Calculated properties

Q: What does DFT-r2SCAN give for bulk GaAs (F-43m) in which Zn substitutes for 6.25% of the Ga (N_Zn = 1.4×10²¹ cm⁻³) (periodic array of neutral dopants, at the undoped r2SCAN lattice, no spin-orbit coupling) (remark: not checked against measurements)?
A: The E_VBM − EF (pristine host, rigid bands, equal hole concentration) is 0.348 eV and the DOS(EF) of the pristine host under equivalent rigid-band hole doping is 6.4e+21 per eV per cm³.

Task: estimate the r2SCAN+rVV10 result for the etch step (*O)2Si(OH)2 + H2O(g) → (*O)Si(OH)3 + *OH (H2O breaking the Si-O back bond, with a neighbouring group of the surface as the proton's relay) on a-SiO2 with 4.1 OH/nm² (at a site where one Si atom starts bonded to O at 1.60, O at 1.63, O at 1.64, O at 1.64 Å, 1.45 nm² cell) (remark: one patch of a glass that a learned potential made; one site of one small amorphous model; the surface is metastable, as it has a lower form).
Answer: ZPVE correction to the activation barrier from the adsorbed state -0.10 eV, ΔZPE of the transition state relative to the separated reactants 0.00 eV, ZPE correction to the adsorption energy before reaction 0.1 eV and ΔZPE of reaction (separated reactants → product) 0.07 eV

Task: estimate the DFT-PBEsol result for N_i at the CoSi2(111)/Ti(0001) CSL interface (Si-terminated CoSi2) (one solute atom per 0.86 nm², matched at 7:12 surface cells, rotated by 10.9°, Ti strained by -2.2% and -2.2%) (remark: not checked against measurements; an idealized interface, with no sites tried inside the Ti; the partner has distorted; the interface was relaxed in a higher electronic state).
Answer: E_seg,min (bulk interstitial reference in CoSi2, negative = bound) -5.58 eV

Task: estimate the HSE06 (relaxed in HSE06) + transition-state theory with r2SCAN prefactors result for vacant O site in amorphous In–Ga oxide (In:Ga = 1:2) (180-atom sample no. 6) (remark: a learned potential made the glass; not checked against measurements; corrected for the glass's own relaxation).
Answer: common logarithm of the defect's effective diffusion coefficient in cm² s⁻¹, 100 °C, EF = EC, trapping at charge 0 included -22.2, common logarithm of the defect's effective diffusion coefficient in cm² s⁻¹, 200 °C, EF = EC, trapping at charge 0 included -17.7, common logarithm of the defect's effective diffusion coefficient in cm² s⁻¹, 300 °C, EF = EC, trapping at charge 0 included -14.7 and common logarithm of the defect's effective diffusion coefficient in cm² s⁻¹, 400 °C, EF = EC, trapping at charge 0 included -12.7